DFT results

* AcMn2NaO6 (Fm-3m, no. 225): r²SCAN calculated smallest valence-to-conduction band separation at the same k-point 0.94 eV
* MoTeSe (P-6m2, no. 187): HSE calculated smallest valence-to-conduction band separation at the same k-point 0.79 eV
* Cs2TiF6 (Fm-3m): HSE calculated smallest valence-to-conduction band separation at the same k-point 7.35 eV
* KSrOsTcO6 (F-43m): r²SCAN calculated smallest valence-to-conduction band separation at the same k-point 1.10 eV
* sulvanite copper tantalum telluride: HSE calculated smallest valence-to-conduction band separation at the same k-point 2.32 eV, ρ 6.70 g cm⁻³
* KRe3O2N4 (Cm): HSE calculated smallest valence-to-conduction band separation at the same k-point 1.13 eV
* HgPbF6 (R-3, no. 148): r²SCAN calculated smallest valence-to-conduction band separation at the same k-point 1.90 eV
* palladium(II) sulfate (C2/c, no. 15): HSE calculated smallest valence-to-conduction band separation at the same k-point 3.23 eV, ρ 3.78 g cm⁻³, energy above the convex hull of competing phases -85 meV atom⁻¹
* ThSnBr6 (P-6): HSE calculated smallest valence-to-conduction band separation at the same k-point 3.75 eV
* FeBaO3 (R3m, no. 160): PBE+U calculated smallest valence-to-conduction band separation at the same k-point 1.04 eV
* caesium selenide (P4/mmm, no. 123): HSE calculated smallest valence-to-conduction band separation at the same k-point 1.78 eV
* PbS2O7 (P-1): HSE calculated smallest valence-to-conduction band separation at the same k-point 6.61 eV
* VTaI6 (P-31m, no. 162): HSE calculated smallest valence-to-conduction band separation at the same k-point 0.80 eV
* BeNaAs (P4/nmm, no. 129): HSE calculated smallest valence-to-conduction band separation at the same k-point 2.02 eV, ρ 3.43 g cm⁻³, energy above the convex hull of competing phases 16 meV atom⁻¹ [measured: BeNaAs (Ni2In type, P63/mmc): density = 3.16 g/cm³ (directly measured density)]
* BeP2O4F4 (P41212): HSE calculated smallest valence-to-conduction band separation at the same k-point 8.29 eV
* Ni2AgLiF6 (Immm, no. 71): HSE calculated smallest valence-to-conduction band separation at the same k-point 4.21 eV
* In2Po2Te (Cc, no. 9): HSE calculated smallest valence-to-conduction band separation at the same k-point 0.66 eV
* CuTlSe (Cmcm, no. 63): HSE calculated smallest valence-to-conduction band separation at the same k-point 1.34 eV
* Ca2AsCl (R-3m, no. 166): r2SCAN+rVV10 calculated smallest valence-to-conduction band separation at the same k-point 1.84 eV
* AlLuF6 (R-3, no. 148): r²SCAN calculated smallest valence-to-conduction band separation at the same k-point 7.65 eV
* NiLi2O3 (C2/m, no. 12): HSE calculated smallest valence-to-conduction band separation at the same k-point 3.19 eV
* double perovskite strontium zinc tungstate (P2_1/c, no. 14): r2SCANh calculated smallest valence-to-conduction band separation at the same k-point 4.54 eV, calculated band gap including spin-orbit coupling 4.23 eV, ρ 6.96 g cm⁻³, energy above the convex hull of competing phases -14 meV atom⁻¹
* MnRb2Br4 (P4/mmm, no. 123): r2SCAN+U calculated smallest valence-to-conduction band separation at the same k-point 2.83 eV
* OsGd2O7 (P-1, no. 2): r²SCAN calculated smallest valence-to-conduction band separation at the same k-point 1.37 eV
* CoVO5As (C2/c, no. 15): HSE calculated smallest valence-to-conduction band separation at the same k-point 2.78 eV, ρ 4.66 g cm⁻³
* Tc2MnPbO6 (P4_2mc, no. 105): r2SCAN+U calculated smallest valence-to-conduction band separation at the same k-point 1.11 eV
* body-centered tetragonal lithium nitridoborate: r2SCANh calculated smallest valence-to-conduction band separation at the same k-point 4.53 eV, ρ 1.80 g cm⁻³, energy above the convex hull of competing phases -198 meV atom⁻¹ [measured: Li3BN2 (α, tetragonal, P42212): density = 1.75 g/cm³ (experimental density)]
* TiCu2O3 (C2/m, no. 12): HSE calculated smallest valence-to-conduction band separation at the same k-point 3.02 eV, ρ 4.95 g cm⁻³, energy above the convex hull of competing phases 49 meV atom⁻¹
* TlMgLu (F-43m, no. 216): r²SCAN calculated smallest valence-to-conduction band separation at the same k-point 0.70 eV
* TbAgS2 (P-421m): HSE (remark: 4f levels left out) calculated smallest valence-to-conduction band separation at the same k-point 2.19 eV
* δ-rubidium lead triiodide: HSE calculated smallest valence-to-conduction band separation at the same k-point 3.19 eV
* MoNa4O5 (F-43m, no. 216): r²SCAN calculated smallest valence-to-conduction band separation at the same k-point 1.73 eV